Computed values

- PtSn4S9Se in Cm, freestanding sheet, 1L: DFT-LDA (remark: doubtful) ionization potential (IP) 6.60 eV
- MgSrBaAs2 in Cmc21, (100) slab, d_slab = 9.0 Å: vdW-DF-cx ionization potential (IP) 3.06 eV
- Cd2GeSe4 in I-42m, (101) slab, d_slab = 21.0 Å: DFT (PBEsol) ionization potential (IP) 5.83 eV
- SnMgBaAs2 in Cmc21, (100) slab, d_slab = 9.1 Å: WC ionization potential (IP) 2.94 eV
- ZrCs2Cl6 in Fm-3m, (111) slab, d_slab = 12.0 Å: DFT (PBEsol) ionization potential (IP) 6.87 eV
- Zn2HgMg2Te5 in Imm2, (100) slab, d_slab = 6.7 Å: r2SCAN+rVV10 ionization potential (IP) 5.52 eV
- PtNiO3 in R-3, (11-20) slab, d_slab = 10.3 Å: AM05 (remark: not the ground state) ionization potential (IP) 5.94 eV
- B5P2AsSb2 in C2, (100) slab, d_slab = 11.5 Å: SG4 ionization potential (IP) 4.73 eV